Calculated properties

r2SCAN+rVV10 predicts that YbSbI₆ [C2] has a calculated band gap of 0.00 eV. HSE06 predicts that C4H6ClN3O5 [Pca21] has a calculated band gap of 4.74 eV. HSE06 gives BaSrMgAsP [Cmc2₁] a calculated band gap of 1.56 eV. HSE06 predicts that MgZr₂N₃ (magnesium zirconium nitride) [Pnma] has a calculated band gap of 0.00 eV.